NiPt$_{3}$RhW (Cmcm, orthorhombic) by r2SCAN meta-GGA → calculated band gap E$_{g}$ 0.00 eV
Ga$_{3}$Ni$_{2}$RhZr$_{3}$ (10$\bar{1}$0) (P$\bar{6}$2m, hexagonal), thickness t = 17.9 Å by HSE06 hybrid DFT → calculated band gap E$_{g}$ 0.00 eV